First-principles data

1. a-SiO2 (4.1 OH/nm²), etch step (*O)3Si(OH) + H3PO4(g) → (*O)2Si(OH)(OPO(OH)2) + *OH (H3PO4 breaking the Si-O back bond), initial d(Si-O) = 1.59, 1.62, 1.64, 1.65 Å at the reacting Si, 1.65 Å bond broken, cell area 1.45 nm²: transition-state theory on rev-vdW-DF2//r2SCAN+rVV10 (remark: r2SCAN+rVV10 missed its lab check on barriers; a higher saddle may lie on the way; one patch of a glass that a learned potential made; one site of one small amorphous model; the surface is metastable, as it has a lower form) common logarithm of the rate in s⁻¹ per empty site for crossing the barrier from the gas at 1 Torr and 250 °C 2.1, common logarithm of the rate in s⁻¹ per empty site for crossing the barrier from the gas at 1 Torr and 600 °C 1.1, base-10 logarithm of the first-order rate constant in s⁻¹ for reaction of the adsorbed reactant at 25 °C -5.5, base-10 logarithm of the first-order rate constant in s⁻¹ for reaction of the adsorbed reactant at 250 °C 2.3, base-10 logarithm of the first-order rate constant in s⁻¹ for reaction of the adsorbed reactant at 600 °C 6.4
2. mono-H-terminated Si(100)-(2×1) (one H bonded to each dimer atom), etch step (*Si)2(*SiH)SiF + HF(g) → (*Si)(*SiH)SiF2 + *SiH (HF breaking the Si-Si back bond), 1.18 nm² surface cell: transition-state theory on rev-vdW-DF2//r2SCAN+rVV10 (remark: r2SCAN+rVV10 missed its lab check on barriers) log10 of the pseudo-first-order rate constant in s⁻¹ per free site, from the gas at 1 Torr and 25 °C -15.3, log10 of the pseudo-first-order rate constant in s⁻¹ per free site, from the gas at 1 Torr and 250 °C -7.4, log10 of the pseudo-first-order rate constant in s⁻¹ per free site, from the gas at 1 Torr and 600 °C -3.1, log10 of the first-order rate constant in s⁻¹ for reaction of the adsorbed reactant at 25 °C -10.8, log10 of the first-order rate constant in s⁻¹ for reaction of the adsorbed reactant at 250 °C -0.9, log10 of the first-order rate constant in s⁻¹ for reaction of the adsorbed reactant at 600 °C 4.4
3. otherwise H-passivated Ge(001)-2×1 surface, reaction Si3H8(g) → Si2H5* + SiH3* (dissociative adsorption) at the two atoms of one dimer (bare Ge and bare Ge), 2.56 nm² surface cell: transition-state theory on rev-vdW-DF2//r2SCAN+rVV10 (remark: r2SCAN+rVV10 missed its lab check on barriers; one fragment hasn't reached its own site) lg(r/s⁻¹) per free surface site, gas → TS, 1 Torr, 300 °C 0.4, lg(r/s⁻¹) per free surface site, gas → TS, 1 Torr, 400 °C 0.4, lg(r/s⁻¹) per free surface site, gas → TS, 1 Torr, 500 °C 0.3, log₁₀ of the first-order rate constant for reaction from the adsorbed state, in s⁻¹, at 300 °C 8.4, log₁₀ of the first-order rate constant for reaction from the adsorbed state, in s⁻¹, at 400 °C 8.8, log₁₀ of the first-order rate constant for reaction from the adsorbed state, in s⁻¹, at 500 °C 9.2
4. 2×1-reconstructed Si0.5Ge0.5(100) surface, one H per dimer atom, etch step (*Ge)2Ge(OH)2 + H2O(g) → (*Ge)Ge(OH)3 + *GeH (H2O breaking the Ge-Ge back bond; once the site has reacted with 1 H2O), 1.22 nm² surface cell: transition-state theory on r2SCAN+rVV10 (remark: this method missed its lab check on barriers; one random arrangement of the alloy) log10 of the pseudo-first-order rate constant in s⁻¹ per free site, from the gas at 1 Torr and 25 °C -13.9, log10 of the pseudo-first-order rate constant in s⁻¹ per free site, from the gas at 1 Torr and 250 °C -6.9, log10 of the pseudo-first-order rate constant in s⁻¹ per free site, from the gas at 1 Torr and 600 °C -3.0, log10 of the first-order rate constant in s⁻¹ for reaction of the adsorbed reactant at 25 °C -10.6, log10 of the first-order rate constant in s⁻¹ for reaction of the adsorbed reactant at 250 °C -0.5, log10 of the first-order rate constant in s⁻¹ for reaction of the adsorbed reactant at 600 °C 4.9